Simulation summary

When H interstitial in amorphous In-Zn-O (In:Zn = 1:1) (162-atom supercell, sample 1, E_F at the CBM, referenced to ½H2) is calculated with DFT-r2SCAN (remark: a learned potential made the glass; the activation energy is too high, to judge by measurements), the sum of the lowest formation energy and the long-range migration barrier, charge +1 is -0.22 eV.

When the reaction Ru(acac)(CO)* → Ru(acac)* + CO* on Al/Ru-terminated RuAl(110) (acac: acetylacetonate) is calculated with optB88-vdW//rev-vdW-DF2 (remark: this method puts whole depositions too far uphill), the Δ_rE for separately adsorbed species is -0.08 eV.

We ran ωB97M-V//ωB97X-D3(BJ) on the gas-phase protolysis Cu(dmap)2 + (CH3)2NNH2 → Cu(CH3N(CH3)NH)(dmap) + Hdmap (Hdmap: 1-dimethylamino-2-propanol, dmap: 1-dimethylamino-2-propoxide) (remark: this method missed its lab check on activation energies; the saddle lies below the separated products) and found that its activation enthalpy ΔH‡ at 298 K for the doublet pathway from isolated reactants is 15.5 kJ/mol.

We ran r²SCAN+rVV10 on the band of the rock of CH3 bonded to N (mixed with the antisymmetric deformation of CH3 bonded to N; the highest in wavenumber of 3 such; 3 modes per cell) at the reacting site after the step Ge-O-H* + Hf(NMe2)4 → Ge-O-Hf(NMe2)3* + HNMe2 (earlier: GeCl4 binds at O-H and loses Cl as HCl, then H2O replaces the grafted group's Cl with OH, releasing HCl (three times)) on α-cristobalite SiO2(101) surface with 4.9 single silanol groups per nm² (1.6 nm² surface cell) (remark: the product may have lower forms) and found that its portion of the band attributable to the stated motion is 68 %.

We ran r²SCAN+rVV10 on O3 on clean amorphous Al2O3 (molecularly adsorbed at 0.90 per nm²) (remark: one small patch, and a learned potential made the glass) and found that its deformation energy of the substrate is 0.70 eV, its adsorbate contribution to the deformation energy is 0.30 eV, its interaction energy between the deformed adsorbate and the deformed surface is -2.20 eV, its E_c^nl contribution to E_ads is -0.13 eV, its adsorption ΔZPE is 0.05 eV and its highest harmonic ν̃ of the adsorbate is 1142 cm⁻¹.

When V_O with added N near the a-Al2O3/a-InGaZnO4 interface (a-Al2O3 side of interface 1, d = 0.6 Å) is calculated with HISS (remark: one site in one model; shallow levels aren't counted; the passivant doesn't stay bonded at the defect; includes a wider rearrangement of the stack; a more oxidized form may be more stable; its depth differs with its charge), the stable charge state at the a-InGaZnO4 VBM is 5 e.

We ran all-electron r²SCAN ΔSCF on r²SCAN+rVV10 geometries on an S atom (bonded to H and C) of gaseous benzenethiol (PhSH) (isolated, in vacuum) and found that its sulfur 2p3/2 core-electron binding energy shift (ΔCEBE) from S bonded to 2 H in gaseous H2S is -0.79 eV.

When La migration by the vacancy mechanism in Mo3Si (Pm-3n) (on Mo's site, paired with a vacancy of Mo, rich limits set by the pure elements or spontaneous vacancies, ignoring other compounds) is calculated with DFT-r2SCAN (remark: this method missed its lab check; diffusion in real samples may be far faster), the Q with thermal equilibrium vacancies (Mo-rich limit) is 4.05 eV and the Q with thermal equilibrium vacancies (Si-rich limit) is 3.60 eV.

When the O-O pair (O_P–O_P) in InP (indium monophosphide) (charge 0, C2v symmetry, local vibrational mode: the 2nd highest of 5, shared by the defect's O and O) is calculated with PBEsol at r²SCAN's lattice, the harmonic vibrational frequency (64-site supercell, single k-point) is 365 cm⁻¹.

When an H atom (neighbours Zn at 1.58 Å (which has 3 O), Ga at 1.79 Å (4 O); nearest O at 2.39 and 2.56 Å) at an O vacancy with one H 3.1 Å away (charge 0; as H on metal; the missing O was bonded to 1 In, 1 Ga and 2 Zn; the metals nearest to the vacant site are Zn at 1.9 Å, In at 2.2 Å, In at 2.4 Å, Ga at 2.7 Å and Ga at 3.4 Å) in a-InGaZnO (In:Ga:Zn = 4:2:3) is calculated with DFT-r2SCAN (remark: not checked against measurements; a learned potential made the glass; it may ionize in a larger cell; this form is never the stable one in HSE06), the ¹H isotropic hyperfine coupling constant is 21.8 MHz, the ¹H hyperfine interaction along the principal axis of weakest coupling is 20.5 MHz, the intermediate-magnitude principal value of the ¹H hyperfine tensor is 20.7 MHz and the largest-magnitude principal value of the ¹H hyperfine tensor is 24.2 MHz.

When a Zn atom (bonded to 5 O; 3.38 Å from the defect) at interstitial H (charge +1; as a hydroxyl; nearest metals In at 2.5 Å, Zn at 2.5 Å, In at 2.6 Å, In at 2.8 Å and In at 3.0 Å) in a-InGaZnO (In:Ga:Zn = 4:1:1) is calculated with DFT-r2SCAN (remark: such values missed their lab check; a learned potential made the glass), the ⁶⁷Zn C_Q is -12.1 MHz and the EFG tensor asymmetry is 0.85.

When an O atom (bonded to 1 In and 3 Zn; 3.47 Å from the defect) at an O vacancy (charge 0; the missing O was bonded to 3 Zn; nearest metals Zn at 1.6 Å, Zn at 1.7 Å, Zn at 2.1 Å, Zn at 3.0 Å and Zn at 3.0 Å) in a-InGaZnO (In:Ga:Zn = 1:1:4) is calculated with HSE06 on r²SCAN geometries (remark: such values missed their lab check; a learned potential made the glass), the ¹⁷O QCC (C_Q) is 2.35 MHz.

We ran RPBE//r²SCAN+rVV10 on the reaction Ga* + en(g) → Ga(en)* (en = ethylenediamine) at a top Ga atom (originally bonded to 5 F) on GaF3(01-12) at its fivefold site (2.01 nm² cell) (remark: not checked against measurements) and found that its reaction energy ΔE for taking up the ligand is -1.65 eV.

When V_O in amorphous In-Al-Zn-O (In:Al:Zn = 3:1:2 at. ratio) (average over sites) is calculated with DD-PBE0 + transition-state theory with r²SCAN prefactors (remark: a learned potential made the glass; not checked against measurements), the base-10 logarithm of the transition-state-theory rate (per second) for the lowest-barrier vacancy hop, q = +2, 100 °C is 4.3 and the base-10 logarithm of the transition-state-theory rate (per second) for the lowest-barrier vacancy hop, q = +2, 250 °C is 6.8.

When fluorine trapped by the vanadium vacancy in VN (vanadium(III) nitride) (P-6m2, #187) (F with 2 V and 4 N neighbors, incl. V vacancy formation, μ_F from HF with H2 as product, μ_V from pure V) is calculated with r²SCAN+rVV10 on rescaled r²SCAN geometries (remark: not checked against measurements), the solution energy without ZPE correction is 7.09 eV and the energy of dissolution (r2SCAN ZPVE included) is 7.07 eV.

We ran r²SCAN+rVV10 on an O atom (in C4H10AlO; bonded to C and Al, and to Zn of the surface) of the adsorbed product of the step AlMe2(OiPr) → AlMe(OiPr)* + Me* on bare w-ZnO(10-10) (coverage 0.75 × 10¹⁴ cm⁻²) (remark: the product may have lower forms) and found that its O–C bond length is 1.45 Å, its O–Al bond length is 1.81 Å, its d(O–Zn_surf) is 2.05 Å and its height along the surface normal, measured from the adsorbate-free slab's topmost heavy atom is 1.5 Å.

We ran RPBE on a single Al adatom at an A step (with a square microfacet) of Co(0001) and found that its E(step foot) − E(terrace) is -0.740 eV.

We ran PBEsol on HSE06 geometries on the Al-Li pair (Al_Ga–Li_Ga) in GaN (gallium mononitride) (charge -1, spin 1/2, about C1 symmetry, nucleus: Li with 3 N at 1.96 to 1.98 Å, part of the defect, 2.45 Å from the atom with the most spin) and found that its isotropic HFCC of ⁷Li is -0.47 MHz, its ⁷Li dipolar hyperfine coupling T (A∥ = a_iso + 2T) is 1.49 MHz, its ⁷Li quadrupole coupling constant (QCC) is -0.33 MHz and its Voronoi spin population of the atom is 0.015 electrons.

When HCO adsorbed on Si/Ti-terminated Ti5Si3(0001) is calculated with rev-vdW-DF2 (remark: this method missed its lab check; the program warned about an electronic state), the formation energy referenced to gas-phase CH4, H2O and H2 is -0.67 eV.

When substitutional Au on the Al site (Au_Al) in ordered In0.75Al0.25As (P-43m, #215) (ordered alloy) is calculated with DD-RSH-CAM (remark: this charge state isn't settled), the Au–As nearest-neighbour bond length for charge +1 is 2.48 Å, the gold displacement from the lattice site in the +1 charge state is 0.19 Å, the Au–As nearest-neighbour bond length for charge 0 is 2.51 Å, the gold displacement from the lattice site in the 0 charge state is 0.06 Å, the Au–As nearest-neighbour bond length for charge -2 is 2.53 Å and the gold displacement from the lattice site in the -2 charge state is 0.02 Å.

We ran HISS on a vacant Y site (Va_Y) in C-type yttrium sesquioxide (on Y bonded to 6 O at 2.28 Å on average, magnetization 2 μB per cell at charge +1 and 1 μB per cell at charge 0) (remark: this method missed its lab check) and found that its E(+/0) - E_VBM is 1.53 eV and its E_CBM - E(+/0) is 4.89 eV.

We ran RPBE on rescaled r²SCAN geometries on the V_Si–I complex in RuSi (ruthenium monosilicide) (Pm-3m, #221) (remark: not checked against measurements; the small cell strains the interstitial, raising its energy) and found that its log₁₀ c_v for 50% I trapping at 100 °C (c_v in vacancies per host atom) is -78.2, its log₁₀ c_v for 50% I trapping at 400 °C (c_v in vacancies per host atom) is -42.8 and its log₁₀ c_v for 50% I trapping at 800 °C (c_v in vacancies per host atom) is -26.4.

We ran r²SCAN ΔSCF on a Ga atom (with a share of the trapped electrons; neighbours O at 1.85, 1.94 and 1.99 Å; nearest metal Ga at 2.38 Å; 2.45 Å from the defect) at interstitial H (charge -1; as a hydroxyl; nearest metals Ga at 2.4 Å, Zn at 2.5 Å, Ga at 2.7 Å, Zn at 2.8 Å and Ga at 2.9 Å) in amorphous Ga-Zn-O with Ga:Zn = 2:1 (remark: not checked against measurements; a learned potential made the glass; metals trap two of the electrons; includes a lasting rearrangement of the glass; without the cell's charged background, about 0.2 eV higher per unit of positive charge) and found that its Ga 2p core-level binding energy shift relative to the Ga average in the defect-free film is -0.34 eV.

When Sb on Zr's site in amorphous Cu50Zr50 (mean over sites) is calculated with RPBE on r²SCAN geometries (remark: not checked against measurements; a learned potential made the glass; only 1 site gave a value), the E_f of the substitutional defect relative to bulk Sb and bulk Zr is -0.39 eV.